{"compound": "Si: silicon with 1 Al and 1 F added, in charge state +1, structure 054cb9", "method": "PBEsol", "energy from the start [eV]": -0.49}